Relaxed structures from a DFT study of these cases:
- solid Sr(C2H12B2N)2(dme) (C2H12B2N has SMILES [BH3-][N+]([BH3-])(C)C); molecular crystal, hypothetical packing copied from the Ca analogue
- gaseous Sr(C2H12B2N)2(dme) (C2H12B2N has SMILES [BH3-][N+]([BH3-])(C)C); hypothetical packing copied from the Ca analogue

They can include metastable forms, forms that only their symmetry keeps from distorting, and reference structures, such as a clean host or a free molecule. Many lattices were held, and may come from another functional.

The crystal (SrB4C8H34N2O2), relaxed in rev-vdW-DF2 with the lattice free:
{"group": "P-1", "cell": {"a": 9.442, "b": 14.309, "c": 14.69, "alpha": 89.67, "beta": 78.6, "gamma": 75.97}, "sites": [["B", "2i", 0.1636, 0.7856, 0.9861], ["B", "2i", 0.2006, 0.075, 0.3719], ["B", "2i", 0.2158, 0.6838, 0.5338], ["B", "2i", 0.2382, 0.3673, 0.8675], ["B", "2i", 0.2476, 0.304, 0.6965], ["B", "2i", 0.2666, 0.6461, 0.0925], ["B", "2i", 0.2726, 0.756, 0.684], ["B", "2i", 0.2857, 0.1132, 0.1951], ["C", "2i", 0.0073, 0.8392, 0.3683], ["C", "2i", 0.1176, 0.3761, 0.1042], ["C", "2i", 0.128, 0.378, 0.4791], ["C", "2i", 0.1361, 0.0395, 0.7121], ["C", "2i", 0.1474, 0.0038, 0.8078], ["C", "2i", 0.1636, 0.4548, 0.3329], ["C", "2i", 0.2086, 0.4308, 0.23], ["C", "2i", 0.2229, 0.042, 0.9476], ["C", "2i", 0.283, 0.4673, 0.7294], ["C", "2i", 0.3022, 0.9439, 0.2461], ["C", "2i", 0.3499, 0.6324, 0.9199], ["C", "2i", 0.3765, 0.8021, 0.5239], ["C", "2i", 0.4292, 0.7466, 0.0058], ["C", "2i", 0.4686, 0.0299, 0.2906], ["C", "2i", 0.4721, 0.6414, 0.5715], ["C", "2i", 0.4753, 0.3275, 0.7475], ["H", "2i", 0.008, 0.4102, 0.5038], ["H", "2i", 0.0267, 0.346, 0.0909], ["H", "2i", 0.0397, 0.9919, 0.8454], ["H", "2i", 0.0491, 0.8932, 0.4014], ["H", "2i", 0.0513, 0.5047, 0.3499], ["H", "2i", 0.0588, 0.7485, 0.9826], ["H", "2i", 0.0728, 0.0828, 0.3592], ["H", "2i", 0.093, 0.7708, 0.3559], ["H", "2i", 0.0948, 0.1713, 0.5859], ["H", "2i", 0.1024, 0.4017, 0.8772], ["H", "2i", 0.1044, 0.9855, 0.6721], ["H", "2i", 0.1089, 0.7534, 0.5327], ["H", "2i", 0.1112, 0.3397, 0.7052], ["H", "2i", 0.1114, 0.4462, 0.0719], ["H", "2i", 0.1253, 0.024, 0.992], ["H", "2i", 0.1293, 0.8445, 0.0531], ["H", "2i", 0.1568, 0.1204, 0.1833], ["H", "2i", 0.1587, 0.3061, 0.5066], ["H", "2i", 0.1621, 0.6104, 0.0858], ["H", "2i", 0.1623, 0.4996, 0.7437], ["H", "2i", 0.1689, 0.8282, 0.6868], ["H", "2i", 0.1752, 0.6208, 0.583], ["H", "2i", 0.1898, 0.9492, 0.2334], ["H", "2i", 0.1941, 0.4235, 0.5025], ["H", "2i", 0.1947, 0.8248, 0.9139], ["H", "2i", 0.2137, 0.4967, 0.1915], ["H", "2i", 0.2164, 0.1539, 0.3965], ["H", "2i", 0.226, 0.3261, 0.0754], ["H", "2i", 0.226, 0.0166, 0.4312], ["H", "2i", 0.2276, 0.6906, 0.7269], ["H", "2i", 0.2315, 0.7035, 0.1611], ["H", "2i", 0.2319, 0.9345, 0.8019], ["H", "2i", 0.2433, 0.0516, 0.6744], ["H", "2i", 0.244, 0.4896, 0.3561], ["H", "2i", 0.2522, 0.1012, 0.981], ["H", "2i", 0.2588, 0.5979, 0.9168], ["H", "2i", 0.2646, 0.2829, 0.8928], ["H", "2i", 0.2695, 0.6512, 0.4541], ["H", "2i", 0.2719, 0.2205, 0.7224], ["H", "2i", 0.2764, 0.8614, 0.5277], ["H", "2i", 0.2908, 0.4161, 0.9128], ["H", "2i", 0.3009, 0.1922, 0.2197], ["H", "2i", 0.3091, 0.3049, 0.6157], ["H", "2i", 0.3179, 0.978, 0.9368], ["H", "2i", 0.3192, 0.3788, 0.2127], ["H", "2i", 0.3231, 0.8925, 0.3009], ["H", "2i", 0.3274, 0.4675, 0.6542], ["H", "2i", 0.3368, 0.51, 0.7676], ["H", "2i", 0.3704, 0.7764, 0.7173], ["H", "2i", 0.3744, 0.6702, 0.8554], ["H", "2i", 0.3748, 0.582, 0.1002], ["H", "2i", 0.3748, 0.083, 0.123], ["H", "2i", 0.3845, 0.9183, 0.1813], ["H", "2i", 0.3947, 0.8005, 0.0641], ["H", "2i", 0.4241, 0.7783, 0.4508], ["H", "2i", 0.4437, 0.5813, 0.6119], ["H", "2i", 0.4448, 0.3324, 0.3995], ["H", "2i", 0.4486, 0.5761, 0.9287], ["H", "2i", 0.4511, 0.0009, 0.7733], ["H", "2i", 0.4593, 0.7824, 0.9407], ["H", "2i", 0.4598, 0.8275, 0.5536], ["H", "2i", 0.4711, 0.6698, 0.326], ["H", "2i", 0.4744, 0.3096, 0.9823], ["H", "2i", 0.4792, 0.6304, 0.2083], ["H", "2i", 0.4819, 0.3836, 0.5016], ["H", "2i", 0.4831, 0.1012, 0.3078], ["H", "2i", 0.4877, 0.9817, 0.3481], ["H", "2i", 0.4976, 0.2522, 0.7682], ["N", "2i", 0.303, 0.7028, 0.001], ["N", "2i", 0.3113, 0.3666, 0.76], ["N", "2i", 0.3145, 0.0401, 0.2759], ["N", "2i", 0.3352, 0.7206, 0.5776], ["O", "2i", 0.0232, 0.1291, 0.7208], ["O", "2i", 0.0978, 0.3882, 0.2038], ["O", "2i", 0.1628, 0.3659, 0.3792], ["O", "2i", 0.1894, 0.0748, 0.8594], ["Sr", "2i", 0.0353, 0.2532, 0.3074], ["Sr", "2i", 0.0403, 0.2455, 0.8463]]}

A free molecule (4 B, 8 C, 34 H, 2 N, 2 O and 1 Sr atoms), relaxed in rev-vdW-DF2:
51
pbc="F F F"
H -1.214 3.371 0.769
H -2.535 2.177 0.507
H -2.404 3.606 -0.573
H 2.734 -0.56 -1.905
H 2.937 0.711 -3.159
H 1.572 -0.47 -3.277
H 0.627 3.346 -0.899
H -0.608 3.631 -2.18
H -0.038 1.421 -3.222
H 1.37 2.542 -3.157
H -2.95 -4.299 -0.652
H -1.186 -4.147 -0.38
H -1.8 -4.48 -2.03
H -2.982 -2.753 -3.245
H -3.243 -1.151 -2.486
H -4.133 -2.577 -1.867
H 3.327 1.829 1.899
H 3.926 0.905 3.312
H 2.937 2.395 3.555
H 2.376 -0.353 4.674
H 0.631 -0.352 4.27
H 1.387 1.136 4.921
H -0.5 -2.592 -3.041
H -3.465 -2.139 0.484
H 3.047 -1.249 2.444
H 0.497 2.564 3.066
H -0.798 -0.788 -2.204
H 0.215 -2.239 -1.199
H -1.493 -1.994 0.835
H -2.47 -0.527 -0.188
H 1.087 -1.297 2.01
H 2.376 -0.232 0.845
H 0.941 1.944 1.204
H -0.38 0.905 2.352
O -1.02 2.067 -0.863
O 1.397 0.982 -1.773
C -1.836 2.864 0.013
C 2.205 0.115 -2.589
C -0.075 2.854 -1.601
C 0.667 1.944 -2.548
C -2.002 -3.95 -1.087
C -3.181 -2.23 -2.297
C 3.092 1.507 2.922
C 1.545 0.254 4.282
N -2.075 -2.487 -1.339
N 1.853 0.688 2.894
B -0.705 -2.002 -1.995
B -2.405 -1.744 0.039
B 2.114 -0.61 1.996
B 0.654 1.589 2.353
Sr -0.016 -0.126 0.109

A free molecule (4 B, 8 C, 34 H, 2 N, 2 O and 1 Sr atoms), relaxed in rev-vdW-DF2:
51
pbc="F F F"
H -1.149 3.387 0.814
H -2.491 2.215 0.565
H -2.355 3.649 -0.509
H 1.521 -0.463 -3.306
H 2.698 -0.588 -1.951
H 2.907 0.695 -3.192
H 0.669 3.343 -0.876
H -0.578 3.66 -2.137
H -0.059 1.449 -3.207
H 1.367 2.548 -3.152
H -2.96 -4.288 -0.685
H -1.192 -4.139 -0.433
H -1.827 -4.445 -2.081
H -3.026 -2.699 -3.253
H -3.279 -1.11 -2.463
H -4.159 -2.547 -1.857
H 3.941 0.832 3.318
H 2.98 2.34 3.559
H 3.362 1.766 1.904
H 0.62 -0.363 4.269
H 1.403 1.111 4.922
H 2.364 -0.397 4.677
H -0.542 -2.539 -3.079
H -3.461 -2.145 0.493
H 3.022 -1.305 2.446
H 0.545 2.557 3.064
H -0.831 -0.75 -2.206
H 0.197 -2.218 -1.24
H -1.484 -2.007 0.82
H -2.474 -0.523 -0.167
H 1.062 -1.316 2.011
H 2.372 -0.275 0.847
H 0.98 1.925 1.204
H -0.363 0.914 2.351
O -0.999 2.092 -0.829
O 1.389 0.974 -1.784
C -1.79 2.895 0.064
C 2.171 0.105 -2.62
C -0.05 2.869 -1.572
C 0.663 1.955 -2.538
C -2.017 -3.931 -1.127
C -3.213 -2.193 -2.293
C 3.119 1.45 2.927
C 1.546 0.226 4.283
N -2.095 -2.464 -1.354
N 1.865 0.654 2.896
B -0.734 -1.968 -2.02
B -2.406 -1.743 0.04
B 2.102 -0.648 1.998
B 0.684 1.577 2.352
Sr -0.016 -0.126 0.107
